Calculated properties

When an F atom (bonded to 2 La of the surface) of reacted ClF3 (split into ClF (on La) and 2 × F (on La)) on pristine hexagonal La2O3(0001) (adsorption density 0.83 nm⁻²) is calculated with r2SCAN on r2SCAN+rVV10 geometries (remark: other products may be lower; a little less sure, as it converged slowly), the net Bader charge of the core-ionized fluorine atom, core-hole charge included is -0.03 e and the adsorbate Bader electron gain in the core-hole state (overstates charge transfer) is 0.19.